DFT results

When the reaction O-H* + Ru(EtCp)2 → O-Ru(EtCp)* + EtCpH (Ru(EtCp)2 = bis(ethylcyclopentadienyl)ruthenium) at a full inhibitor layer of benzotriazole (bound by benzotriazole + OH* → C6H4N3* + H2O; 2.1 per nm²) on amorphous SiO₂ with 4.1 OH/nm² (1.45 nm² surface unit cell, gas-phase pressure of 10 Pa) is calculated with transition-state theory on optB88-vdW//r2SCAN+rVV10 (remark: not checked against measurements; one patch of a glass that a learned potential made; the separated products may be too high; the slab has a lower form; with estimated vibrations), the E_A (Arrhenius) for volatile product desorption at 250 °C is 1.14 eV and the common logarithm of k_des in s⁻¹ for the volatile product at 250 °C is 6.8.